First-principles data

hydroxylated monoclinic ZrO2(-111), with 4.5 bridging OH per nm², surface Zr atom (bonded to 6 O, and to O of the adsorbate; 1.6 Å below the adsorbate-free surface's top heavy atom; one of 2 alike) beside the adsorbed product of the step O-H* + MoO2Cl2 → O-MoO2Cl* + HCl, coverage 0.75 per nm² by HSE06 ΔSCF on r²SCAN+rVV10 geometries (remark: its lab check passed, but had no case like this; its calibration, in a metal, may not carry over; the product may have lower forms; less sure for a transition metal in a compound) → core-level Zr 3d5/2 binding energy (from the vacuum level of the adsorbate-free surface, calibrated to one measured line) 186.18 eV